PET-OMAD-S (machine-learned potential) gives rhombohedral Be$_{3}$Ba$_{3}$AsP$_{2}$H$_{3}$ (No. 146) a polycrystalline transverse sound velocity of 3.093 km s⁻¹ and an elastic Debye temperature θ$_{D}$ of 394.2 K. PBEsol gives FrRuCl2F4 (P-1) (remark: not the ground state) a polycrystalline transverse sound velocity of 1.007 km s⁻¹ and an elastic Debye temperature θ$_{D}$ of 118.9 K. PET-OMat-S (machine-learned potential) gives tetragonal ordered Rh$_{5}$Zn$_{0.5}$Cd$_{0.5}$ (No. 139) a polycrystalline transverse sound velocity of 2.939 km s⁻¹ and an elastic Debye temperature θ$_{D}$ of 400.1 K. MACE-MPA-0 (machine-learned potential) gives BaSrRu4P4 (Cmmm, orthorhombic) a polycrystalline transverse sound velocity of 2.685 km s⁻¹ and an elastic Debye temperature θ$_{D}$ of 332.0 K. vdW-DF2 predicts that rhombohedral Al$_{2}$ScRhS$_{6}$ (No. 148) has a polycrystalline transverse sound velocity of 3.509 km s⁻¹ and an elastic Debye temperature θ$_{D}$ of 427.2 K. PET-OMat-S (machine-learned potential) gives monoclinic BiSc$_{3}$SbTe (No. 15) a polycrystalline transverse sound velocity of 2.189 km s⁻¹ and an elastic Debye temperature θ$_{D}$ of 244.5 K. r2SCAN predicts that cubic PtNi$_{3}$Sc$_{4}$Sb$_{4}$ (No. 215) has a polycrystalline transverse sound velocity of 3.031 km s⁻¹ and an elastic Debye temperature θ$_{D}$ of 372.4 K. SevenNet-l3i5 (machine-learned potential) gives tetragonal InAlZnTi$_{3}$ (No. 139) a polycrystalline transverse sound velocity of 2.452 km s⁻¹ and an elastic Debye temperature θ$_{D}$ of 320.1 K. r2SCAN predicts that triclinic Rb$_{3}$KI$_{4}$Br$_{2}$Cl$_{2}$ (No. 1) has a polycrystalline transverse sound velocity of 1.079 km s⁻¹ and an elastic Debye temperature θ$_{D}$ of 102.9 K. PBEsol gives orthorhombic K$_{4}$SiGeSb$_{4}$ (No. 23) a polycrystalline transverse sound velocity of 1.324 km s⁻¹ and an elastic Debye temperature θ$_{D}$ of 134.4 K. PET-OMat-S (machine-learned potential) predicts that monoclinic ordered Sr$_{1.75}$Ca$_{0.25}$As (No. 12) has a polycrystalline transverse sound velocity of 2.350 km s⁻¹ and an elastic Debye temperature θ$_{D}$ of 240.7 K. PET-OMAD-S (machine-learned potential) predicts that triclinic InScRb$_{2}$I$_{2}$Br$_{4}$ (No. 2) has a polycrystalline transverse sound velocity of 1.063 km s⁻¹ and an elastic Debye temperature θ$_{D}$ of 106.2 K. HISS gives ZnCdAl2Ga2O8 (C2/m) a polycrystalline transverse sound velocity of 4.079 km s⁻¹ and an elastic Debye temperature θ$_{D}$ of 625.0 K.